1. Zr7Ni6B8 [P6/m]: DFT (PBE) calculated k-mesh bandgap (can be wider than the actual bandgap, values under 0.1 eV given as 0) 0.00 eV